As1 Cd1 Se1 Y1 in P3m1 / r2SCAN+rVV10 / mean atomic volume: 26.4 Å³/atom
Hg1 Nb1 Ta2 in P4/nmm / r²SCAN / enthalpy of formation: 0.09 eV/atom
In17 S36 Sb6 Ta1 in Pm / HSEsol (remark: the magnetic order is undecided) / magnetization M: 0.03 μB per atom
Mg1 O2 Se2 Y2 in R-3m / r2SCAN+rVV10 / modulus of elasticity in shear: 61 GPa / tensile modulus: 153 GPa